Within DFT-PBEsol, Pd5Pt2Mn3 [P4/mmm, No. 123] is found to have a cell volume per atom of 14.4 Å^3/atom.
Within rSCAN, Cu3Ag [P4/nmm, No. 129] is found to have a density of electronic states g(E) within roughly 0.2 eV on either side of the Fermi level of 0.284 states/eV per atom.
NbCo3Al2 [P4/mmm] was studied in DFT-PBEsol, where its 589 nm reflectivity equals 56.90 %, its real refractive index (589 nm) equals 3.253, its extinction coefficient κ (λ = 589 nm) equals 3.478, its real refractive index (193 nm) equals 1.624 and its extinction coefficient κ (λ = 193 nm) equals 2.298.
Within rev-vdW-DF2, GeAs4STe6 [P-3m1, No. 164] is found to have a ΔHf of -0.05 eV/atom.
Within DFT-PBEsol, Ca2GeAs2 [Cmc2_1, No. 36] is found to have a cell volume per atom of 23.7 Å^3/atom.
Zr2OsCo [R-3m] (-3% biaxial strain in the (110) plane) was studied in HISS (remark: not the ground state), where its density of electronic states g(E) within roughly 0.4 eV on either side of the Fermi level equals 0.367 states/eV per atom and its largest local magnetic moment (spin contribution) equals 1.834 Bohr magnetons.
Within GLLB-SC, Ta2Se5 [Pmmn] is found to have a direction-averaged hole mass mh (harmonic mean) of 0.797 mₑ.
Within MACE-MPA-0 (machine-learned potential), Ti3Si [Fm-3m, No. 225] is found to have a Hill shear modulus of 49.78 GPa, a polycrystalline Young's modulus (Hill) of 136.2 GPa, an elastic constant C11 of 194.2 GPa, an elastic constant C12 of 160.3 GPa, an elastic constant C44 of 98.54 GPa and a νH of 0.368.
NiAuS2 [C2/c, No. 15] was studied in PET-OMat-S (machine-learned potential), where its cell volume per atom equals 17.5 Å^3/atom.
GaCu2Ca [R-3m, No. 166] was studied in hybrid DFT (HSE06), where its K0 equals 56 GPa.
Within r2SCAN+rVV10, SnCo2La2 [R-3m, No. 166] is found to have a density of electronic states g(E) within roughly 0.2 eV on either side of the Fermi level of 1.071 states/eV per atom.
Within DFT (r2SCAN), MoV2TaO6 [R3, No. 146] ((0001) biaxial strain, ε = -1.6%) (remark: doubtful) is found to have a density of electronic states g(E) within roughly 0.2 eV on either side of the Fermi level of 0.408 states/eV per atom, an electron spin polarization in an energy window around EF of 99.90 %, a largest local magnetic moment (spin contribution) of 1.888 Bohr magnetons, an elastic strain energy of -12.61 meV/atom and a half-trace of the in-plane stress tensor (compression negative) of -2.918 GPa.
Within HISS, GaCaAsO [P6_3mc, No. 186] is found to have a softest optical mode frequency at q = 0 (negative if unstable) of 54.81 cm-1.
Within DFT-PBEsol, ordered AlP0.5As0.5 [P-4m2, No. 115] (remark: without LO-TO splitting) is found to have a highest phonon wavenumber at q = 0 (without LO–TO splitting) of 413 cm-1.
C6H4ClNO [P2_1, No. 4] ((100) biaxial strain, ε = -2%) was studied in r2SCAN+D3(BJ) (remark: doubtful), where its direction-averaged hole mass mh (harmonic mean) equals 2.723 mₑ.
Fe2NbBa3S9 [P-3m1, No. 164] was studied in hybrid DFT (HSE06), where its density of electronic states g(E) within roughly 0.4 eV on either side of the Fermi level equals 0.276 states/eV per atom, its electron spin polarization in an energy window around EF equals 1.68 % and its largest local magnetic moment (spin contribution) equals 3.935 Bohr magnetons.
Hf2N2Se [P6_3/mmc, No. 194] ((0001) biaxial strain, ε = -1.6%) was studied in PET-OMat-S (machine-learned potential), where its cell volume per atom equals 14.8 Å^3/atom.
BaPdBi2 [Cmcm] was studied in PET-MAD-S 1.6 (machine-learned potential), where its Hill shear modulus equals 16.97 GPa, its polycrystalline Young's modulus (Hill) equals 45.88 GPa, its νH equals 0.351, its longitudinal wave velocity of the polycrystalline aggregate equals 2.897 km s⁻¹, its transverse wave speed cT in a polycrystalline solid equals 1.387 km s⁻¹ and its θD from the mean sound velocity equals 147.6 K.
Au5Zn [P-62m] (-1% uniaxial strain along [0001]) was studied in DFT-PBEsol, where its calculated electronic band gap equals 0.00 eV.
VTi2HfO8 [C222, No. 21] ((100) biaxial strain, ε = +0.8%) was studied in DFT (r2SCAN), where its magnetic moment per atom equals 0.08 μB per atom.
BaSbAs2 [C2/m, No. 12] (+6.75% shear, axes [010] and [100]) was studied in DFT (r2SCAN), where its density of electronic states g(E) within roughly 0.2 eV on either side of the Fermi level equals 0.052 states/eV per atom, its elastic strain energy equals 11.33 meV/atom and its shearing stress (τ) equals 1.754 GPa.
Within B1WC, TlAgBr2Cl2 [Cm, No. 8] is found to have a calculated electronic band gap of 1.99 eV.
AuAgPd8 [P2/m, No. 10] was studied in EAM (force field) (remark: without LO-TO splitting), where its highest phonon wavenumber at q = 0 (without LO–TO splitting) equals 204 cm-1.
Bi2Ag2O2SSe [P4mm, No. 99] was studied in rev-vdW-DF2, where its cell volume per atom equals 18.4 Å^3/atom.